compound	case	functional	remark	result
amorphous oxide of In and Zn in the atomic ratio 1:2	O atom (bonded to 4 In; 3.11 Å from the defect) at interstitial H (charge -1; as a hydroxyl; nearest metals Zn at 2.4 Å, Zn at 2.5 Å, In at 2.6 Å, In at 2.6 Å and In at 2.8 Å)	DFT-r2SCAN	not checked against measurements; a learned potential made the glass; it may ionize in a larger cell; metals trap two of the electrons, and in HSE06 such forms are almost never as stable as charge +1; includes a lasting rearrangement of the glass; without the cell's charged background, about 0.2 eV higher per unit of positive charge; with the core hole its sign may differ	initial-state O 1s core-level shift (CLS) from the mean O binding energy in the defect-free film -0.38 eV; defect-induced initial-state shift in the O 1s binding energy of the same atom 0.07 eV
non-crystalline InGaZnO4	O atom (bonded to 3 In and 1 Zn; to 3 In without the defect; 2.58 Å from the defect) at an O vacancy (charge +2; the missing O was bonded to 1 In, 1 Ga and 2 Zn; nearest metals Zn at 1.9 Å, Ga at 2.1 Å, Zn at 2.5 Å, In at 3.0 Å and Ga at 3.1 Å)	DFT-r2SCAN	not checked against measurements; a learned potential made the glass; without the cell's charged background, about 0.2 eV higher per unit of positive charge; with the core hole its sign may differ	initial-state O 1s core-level shift (CLS) from the mean O binding energy in the defect-free film 0.41 eV; defect-induced initial-state shift in the O 1s binding energy of the same atom 0.70 eV
amorphous oxide of In and Ga in the atomic ratio 3:1	O atom (bonded to 2 In and 2 Ga; 3.86 Å from the defect) at an O vacancy holding two H (charge 0; as two H on metals; the missing O was bonded to 3 In; nearest metals In at 1.9 Å, In at 2.1 Å, In at 2.1 Å, In at 3.7 Å and In at 3.7 Å)	DFT-r2SCAN	not checked against measurements; a learned potential made the glass; with the core hole its sign may differ	initial-state O 1s core-level shift (CLS) from the mean O binding energy in the defect-free film 0.55 eV; defect-induced initial-state shift in the O 1s binding energy of the same atom 0.12 eV
amorphous In-Ga-Zn oxide (In:Ga:Zn = 1:3:6)	O atom (bonded to 3 Zn; 3.12 Å from the defect) at an O vacancy holding one H (charge +1; as H on metal; the missing O was bonded to 2 Ga and 2 Zn; nearest metals Ga at 1.9 Å, Zn at 2.1 Å, Zn at 2.5 Å, Ga at 3.0 Å and Zn at 3.1 Å)	DFT-r2SCAN	not checked against measurements; a learned potential made the glass; without the cell's charged background, about 0.2 eV higher per unit of positive charge; with the core hole its sign may differ	initial-state O 1s core-level shift (CLS) from the mean O binding energy in the defect-free film -0.89 eV; defect-induced initial-state shift in the O 1s binding energy of the same atom -0.03 eV
amorphous indium gallium zinc oxide with an atomic ratio of In:Ga:Zn = 4:2:3	O atom (bonded to 1 In, 1 Ga and 2 Zn; 2.46 Å from the defect) at interstitial H (charge -1; as H on metal; nearest metals Ga at 1.6 Å, Zn at 2.0 Å, In at 2.7 Å, Zn at 3.0 Å and Zn at 3.3 Å)	DFT-r2SCAN	not checked against measurements; a learned potential made the glass; usually not the lowest form at this charge; without the cell's charged background, about 0.2 eV higher per unit of positive charge; with the core hole its sign may differ	initial-state O 1s core-level shift (CLS) from the mean O binding energy in the defect-free film -0.29 eV; defect-induced initial-state shift in the O 1s binding energy of the same atom -0.52 eV
amorphous Ga2O3	O atom (bonded to 3 Ga; 2.55 Å from the defect) at interstitial H (charge -1; as H on metal; nearest metals Ga at 1.6 Å, Ga at 1.7 Å, Ga at 2.5 Å, Ga at 2.6 Å and Ga at 3.2 Å)	DFT-r2SCAN	not checked against measurements; a learned potential made the glass; usually not the lowest form at this charge; without the cell's charged background, about 0.2 eV higher per unit of positive charge; with the core hole its sign may differ	initial-state O 1s core-level shift (CLS) from the mean O binding energy in the defect-free film -0.26 eV; defect-induced initial-state shift in the O 1s binding energy of the same atom -0.27 eV
amorphous indium gallium zinc oxide with an atomic ratio of In:Ga:Zn = 1:1:4	O atom (neighbours Ga at 1.86 Å (which has 4 O), Zn at 2.07 Å (4 O), Zn at 2.09 Å (4 O), In at 2.19 Å (5 O); 2.15 Å from the defect) at an O vacancy (charge 0; the missing O was bonded to 1 In, 1 Ga and 1 Zn; nearest metals In at 1.9 Å, Zn at 2.0 Å, Ga at 2.0 Å, Zn at 3.2 Å and Zn at 3.3 Å)	DFT-r2SCAN	not checked against measurements; a learned potential made the glass; it may ionize in a larger cell; with the core hole its sign may differ	initial-state O 1s core-level shift (CLS) from the mean O binding energy in the defect-free film 0.73 eV; defect-induced initial-state shift in the O 1s binding energy of the same atom 0.70 eV
amorphous oxide of Ga and Zn in the atomic ratio 2:1	O atom (neighbours Ga at 1.83 Å (which has 4 O), Ga at 1.86 Å (4 O), Ga at 1.89 Å (4 O)), melt-quench model no. 2, without defects	DFT-r2SCAN	not checked against measurements; a learned potential made the glass	initial-state O 1s core-level shift (CLS) from the mean O binding energy in the defect-free film 0.23 eV
non-crystalline In2O3	O atom (bonded to 4 In; 3.71 Å from the defect) at an O vacancy (charge +2; the missing O was bonded to 4 In; nearest metals In at 2.2 Å, In at 2.4 Å, In at 2.4 Å, In at 2.7 Å and In at 4.0 Å)	DFT-r2SCAN	not checked against measurements; a learned potential made the glass; without the cell's charged background, about 0.2 eV higher per unit of positive charge; with the core hole its sign may differ	initial-state O 1s core-level shift (CLS) from the mean O binding energy in the defect-free film -0.19 eV; defect-induced initial-state shift in the O 1s binding energy of the same atom 0.01 eV
amorphous oxide of In and Zn in the atomic ratio 1:1	O atom (bonded to 2 In and 2 Zn; 2.78 Å from the defect) at an O vacancy (charge 0; the missing O was bonded to 1 In and 3 Zn; nearest metals Zn at 1.4 Å, Zn at 1.8 Å, Zn at 1.9 Å, In at 2.3 Å and Zn at 3.0 Å)	DFT-r2SCAN	not checked against measurements; a learned potential made the glass; with the core hole its sign may differ	initial-state O 1s core-level shift (CLS) from the mean O binding energy in the defect-free film 0.16 eV; defect-induced initial-state shift in the O 1s binding energy of the same atom 0.21 eV
amorphous indium gallium zinc oxide with an atomic ratio of In:Ga:Zn = 5:1:6	O atom (bonded to 2 In and 1 Zn; 3.11 Å from the defect) at an O vacancy (charge +2; the missing O was bonded to 4 In; nearest metals In at 1.7 Å, In at 2.1 Å, In at 2.3 Å, In at 2.5 Å and Zn at 3.2 Å)	DFT-r2SCAN	not checked against measurements; a learned potential made the glass; includes a lasting rearrangement of the glass; without the cell's charged background, about 0.2 eV higher per unit of positive charge; with the core hole its sign may differ	initial-state O 1s core-level shift (CLS) from the mean O binding energy in the defect-free film -0.04 eV; defect-induced initial-state shift in the O 1s binding energy of the same atom 0.21 eV
amorphous indium gallium zinc oxide with an atomic ratio of In:Ga:Zn = 3:1:1	O atom (bonded to 2 In and 2 Zn; 3.87 Å from the defect) at interstitial H (charge -1; as a hydroxyl; nearest metals In at 2.5 Å, Zn at 2.7 Å, In at 2.7 Å, In at 2.8 Å and Zn at 3.1 Å)	DFT-r2SCAN	not checked against measurements; a learned potential made the glass; it may ionize in a larger cell; metals trap two of the electrons, and in HSE06 such forms are almost never as stable as charge +1; without the cell's charged background, about 0.2 eV higher per unit of positive charge; with the core hole its sign may differ	initial-state O 1s core-level shift (CLS) from the mean O binding energy in the defect-free film -0.17 eV; defect-induced initial-state shift in the O 1s binding energy of the same atom 0.08 eV